{"compound": "low-density amorphous InGaZnO4 (4.75 g/cm³)", "system": "O atom (bonded to 2 In, 1 Ga and 1 Zn; 3.48 Å from the defect) at an O vacancy (charge 0; the missing O was bonded to 3 In; nearest metals In at 1.9 Å, In at 2.0 Å, In at 3.0 Å, Zn at 3.3 Å and In at 3.6 Å)", "method": "r2SCAN meta-GGA", "remark": "such values missed their lab check; a learned potential made the glass", "C_Q (e²qQ/h) of ¹⁷O [MHz]": -3.58, "quadrupole asymmetry parameter η": 0.41}